{"formula": "gaseous BHI2", "case": "name: diiodoborane", "xc": "ωB97M-V//ωB97X-D3(BJ)", "B-centred 2p character of the orbital holding the additional electron in the structurally relaxed anion [%]": 54, "I-centred 5p character of the orbital holding the additional electron in the structurally relaxed anion [%]": 24, "B-centred 2s character of the orbital holding the additional electron in the structurally relaxed anion [%]": 11, "proportion of the added electron's orbital lying outside the occupied shells of the free atoms at the optimized anion geometry [%]": 10, "root-mean-square (RMS) radius of the orbital occupied by the extra electron in the geometry-optimized anion [Å]": 2.0}
{"formula": "gaseous BMe(NEtMe)", "case": "name: (ethylmethylamido)(methyl)boron", "xc": "ωB97M-V//ωB97X-D3(BJ)", "remark": "more diffuse functions might bind the anion more; the ion is at best metastable", "B-centred 2p character of the orbital holding the additional electron in the structurally relaxed anion [%]": 51, "B-centred 2s character of the orbital holding the additional electron in the structurally relaxed anion [%]": 22, "H-centred 1s character of the orbital holding the additional electron in the structurally relaxed anion [%]": 7, "C-centred 2p character of the orbital holding the additional electron in the structurally relaxed anion [%]": 4, "proportion of the added electron's orbital lying outside the occupied shells of the free atoms at the optimized anion geometry [%]": 12, "root-mean-square (RMS) radius of the orbital occupied by the extra electron in the geometry-optimized anion [Å]": 2.1}
{"formula": "gaseous BMe(OtBu)", "case": "name: (tert-butoxo)(methyl)boron", "xc": "ωB97M-V//ωB97X-D3(BJ)", "B-centred 2p character of the orbital holding the additional electron in the structurally relaxed anion [%]": 39, "B-centred 2s character of the orbital holding the additional electron in the structurally relaxed anion [%]": 26, "H-centred 1s character of the orbital holding the additional electron in the structurally relaxed anion [%]": 7, "O-centred 2p character of the orbital holding the additional electron in the structurally relaxed anion [%]": 5, "C-centred 2p character of the orbital holding the additional electron in the structurally relaxed anion [%]": 4, "proportion of the added electron's orbital lying outside the occupied shells of the free atoms at the optimized anion geometry [%]": 16}
{"formula": "gaseous BH2(CO)", "case": "name: carbonyldihydridoboron", "xc": "ωB97M-V//ωB97X-D3(BJ)", "B-centred 2p character of the orbital holding the additional electron in the structurally relaxed anion [%]": 49, "C-centred 2p character of the orbital holding the additional electron in the structurally relaxed anion [%]": 26, "O-centred 2p character of the orbital holding the additional electron in the structurally relaxed anion [%]": 22, "root-mean-square (RMS) radius of the orbital occupied by the extra electron in the geometry-optimized anion [Å]": 1.7}
{"formula": "gaseous BMeF", "case": "name: fluoro(methyl)boron", "xc": "ωB97M-V//ωB97X-D3(BJ)", "B-centred 2p character of the orbital holding the additional electron in the structurally relaxed anion [%]": 38, "B-centred 2s character of the orbital holding the additional electron in the structurally relaxed anion [%]": 30, "H-centred 1s character of the orbital holding the additional electron in the structurally relaxed anion [%]": 6, "F-centred 2p character of the orbital holding the additional electron in the structurally relaxed anion [%]": 5, "proportion of the added electron's orbital lying outside the occupied shells of the free atoms at the optimized anion geometry [%]": 16, "root-mean-square (RMS) radius of the orbital occupied by the extra electron in the geometry-optimized anion [Å]": 2.0}
{"formula": "gaseous BH2", "case": "name: boron dihydride", "xc": "ωB97M-V//ωB97X-D3(BJ)", "remark": "a ground state's spin is unsure", "B-centred 2p character of the orbital holding the additional electron in the structurally relaxed anion [%]": 100, "root-mean-square (RMS) radius of the orbital occupied by the extra electron in the geometry-optimized anion [Å]": 2.2}
{"formula": "gaseous BHBr", "case": "name: bromohydridoboron", "xc": "ωB97M-V//ωB97X-D3(BJ)", "B-centred 2p character of the orbital holding the additional electron in the structurally relaxed anion [%]": 47, "B-centred 2s character of the orbital holding the additional electron in the structurally relaxed anion [%]": 31, "Br-centred 4p character of the orbital holding the additional electron in the structurally relaxed anion [%]": 11, "H-centred 1s character of the orbital holding the additional electron in the structurally relaxed anion [%]": 4, "proportion of the added electron's orbital lying outside the occupied shells of the free atoms at the optimized anion geometry [%]": 7, "root-mean-square (RMS) radius of the orbital occupied by the extra electron in the geometry-optimized anion [Å]": 1.7}
{"formula": "gaseous BMe(NEt2)", "case": "name: (diethylamido)(methyl)boron", "xc": "ωB97M-V//ωB97X-D3(BJ)", "remark": "more diffuse functions might bind the anion more; the ion is at best metastable", "B-centred 2p character of the orbital holding the additional electron in the structurally relaxed anion [%]": 52, "B-centred 2s character of the orbital holding the additional electron in the structurally relaxed anion [%]": 22, "H-centred 1s character of the orbital holding the additional electron in the structurally relaxed anion [%]": 7, "C-centred 2p character of the orbital holding the additional electron in the structurally relaxed anion [%]": 4, "proportion of the added electron's orbital lying outside the occupied shells of the free atoms at the optimized anion geometry [%]": 12, "root-mean-square (RMS) radius of the orbital occupied by the extra electron in the geometry-optimized anion [Å]": 2.1}